crystal	symmetry	system	theory	remark	surface energy [J/m^2]
(100)-oriented MgLu₂Ge₂ surface	P4/mbm	7.1 Å thin film	hybrid DFT (HSE06)	doubtful: it includes the strain energy of another functional's geometry	1.46